Simulation summary

1. ScPd2Zn [Fm-3m]: DFT-r2SCAN magnetic moment 0.00 μ_B/atom